Calculated properties

1. intermetallic Nb2W [No. 139], (001)-oriented surface, 14.6 Å thick film: DFT (PBEsol) work function 3.95 eV
2. magnesium palladium oxide (Mg2PdO4) [No. 74], Ca substituting for Mg (6-fold site), substituted fraction x = 1/16: r2SCAN meta-GGA calculated widest gap near the Fermi level 0.958 eV, calculated gap between filled and empty levels 0.958 eV
3. BaPdSbO6 [P312], neutral H interstitial, 27-atom cell, from the pure elements: HSE06 hybrid DFT (remark: doubtful: it includes the strain energy of another functional's geometry) formation energy -2.93 eV
4. Cr4NiGaS8 [I-4m2], neutral S vacancy (next to 3 Cr and 1 Ni), 28-atom cell: r2SCAN+rVV10 (remark: doubtful: the cells may be in different spin or electronic states, so their differences needn't come from the stated change) density of states within about 0.4 eV of the Fermi level 0.236 states/eV per atom, spin polarisation near the Fermi level 84.14 %
5. BaI2O6 [No. 15], La substituting for Ba, substituted fraction x = 1/4: DFT (PBEsol) substitution energy -0.17 eV
6. Mg2Zn2Se3Te [No. 8], neutral Te vacancy, 32-atom cell, chemical potentials of the pure elements: r2SCAN+D4 (remark: doubtful: it includes the strain energy of another functional's geometry) formation energy 3.53 eV
7. Zr6RuBi2 [P31m], neutral Bi vacancy, 27-atom cell, from the pure elements: optB86b-vdW (remark: doubtful: it includes the strain energy of another functional's geometry) formation energy 3.55 eV
8. palladium tin telluride (Pd6SnTe2) [No. 107], (100)-oriented surface, 4.0 Å thick film: HSE06 hybrid DFT calculated band gap 0.00 eV